First-principles data

Crystal & Symmetry & Case & Functional & Result \\
\hline
rhombohedral Mo2 O6 Ti1 V1 & R3, No. 146 & under biaxial strain of +3.6% in the (0001) plane & GAM & density of states N(E) averaged over approximately E$_F$ ± 0.2 eV 0.529 states/eV per atom; spin polarization P close to the Fermi level 74.33 %; largest local magnetic moment (spin contribution) 1.683 μ_B \\
orthorhombic Al1 As1 Ga1 N1 & Pmn2$_1$, No. 31 & same cell size and shape as GaAlNP & vdW-DF3-opt2 & density of states N(E) averaged over approximately E$_F$ ± 0.2 eV 0.091 states/eV per atom \\
tetragonal Ga1 Pd2 Pt1 & P4/mmm, No. 123 & - & r2SCAN+SOC & density of states N(E) averaged over approximately E$_F$ ± 0.2 eV 0.793 states/eV per atom; average Fermi velocity 3.274 10⁵ m/s \\
monoclinic Al1 Pd1 Te4 & C2/m, No. 12 & under biaxial strain of -2.4% in the (001) plane & HSE06 & density of states N(E) averaged over approximately E$_F$ ± 0.2 eV 0.315 states/eV per atom \\
tetragonal Al2 Au1 Ni3 Ti2 & P-4m2, No. 115 & - & r2SCAN-L & density of states N(E) averaged over approximately E$_F$ ± 0.2 eV 0.794 states/eV per atom \\
GdSnO & P4/nmm & - & PBEsol+SOC & density of states N(E) averaged over approximately E$_F$ ± 0.2 eV 0.227 states/eV per atom; largest local magnetic moment (spin contribution) 6.723 μ_B; maximum on-site orbital magnetic moment (absolute value) 0.025 μ_B \\
orthorhombic Al1 C4 Hf2 Nb1 & Pmmm, No. 47 & same cell size and shape as Hf$_2$ZrAlC$_4$ & HSE06 & density of states N(E) averaged over approximately E$_F$ ± 0.2 eV 0.102 states/eV per atom \\
tetragonal As2 Ba1 Co1 Ni1 & I-4m2, No. 119 & same cell size and shape as BaCoNiP$_2$ & HSE06 & density of states N(E) averaged over approximately E$_F$ ± 0.2 eV 0.379 states/eV per atom; spin polarization P close to the Fermi level 26.71 %; largest local magnetic moment (spin contribution) 1.657 μ_B \\
Ga5N3Sb2 & R3m & - & AM05 & density of states N(E) averaged over approximately E$_F$ ± 0.2 eV 0.234 states/eV per atom \\
VSn & I4/mmm & - & PBEsol & density of states N(E) averaged over approximately E$_F$ ± 0.2 eV 0.741 states/eV per atom; average Fermi velocity 3.095 10⁵ m/s; direction-averaged ω$_p$ 3.511 eV; in-plane Drude plasma frequency 4.160 eV; ħω_p,c 1.538 eV; orientation-averaged ρλ product 14.41 10⁻¹⁶ Ω m² \\
rhombohedral La1 Ni1 Pd1 Zn1 & R3m, No. 160 & - & LDA & density of states N(E) averaged over approximately E$_F$ ± 0.2 eV 0.470 states/eV per atom; average Fermi velocity 4.526 10⁵ m/s \\
orthorhombic black phosphorus & - & -2.25% strain along the [100] axis, no transverse cell relaxation & LDA & density of states N(E) averaged over approximately E$_F$ ± 0.2 eV 0.059 states/eV per atom; energy relative to the unstrained structure 5.640 meV per atom; σ (uniaxial, tension positive) -4.709 GPa \\
SrCa2Ga4 & Immm & +1.2% biaxial strain in the (001) plane & HSE06 & density of states N(E) averaged over approximately E$_F$ ± 0.2 eV 0.414 states/eV per atom; energy relative to the unstrained structure 2.241 meV per atom; mean in-plane stress σ$_∥$ (positive = tensile) 1.095 GPa \\
tetragonal Mg1 Sc1 Ti1 & P4/nmm, No. 129 & same cell size and shape as MgScZr & HSE06 & density of states N(E) averaged over approximately E$_F$ ± 0.2 eV 0.803 states/eV per atom \\
rhombohedral N3 Ta1 V2 & R32, No. 155 & - & LDA & density of states N(E) averaged over approximately E$_F$ ± 0.2 eV 0.128 states/eV per atom \\
monoclinic ordered Mo$_{0.25}$W$_{0.75}$ & P2/m, No. 10 & - & HSE03+SOC & density of states N(E) averaged over approximately E$_F$ ± 0.2 eV 0.360 states/eV per atom; average Fermi velocity 7.833 10⁵ m/s \\